DFT results

Within PBEsol, TaGeNi12Ga2 (I4/mmm) (-1.5% biaxial strain in the (001) plane) is found to have a mean atomic volume of 11.1 Å³ per atom.
Within PET-OMat-S (machine-learned potential), MgCd2Hg2Te5 (Imm2) (+3% biaxial strain in the (001) plane) is found to have a mean atomic volume of 36.8 Å³ per atom.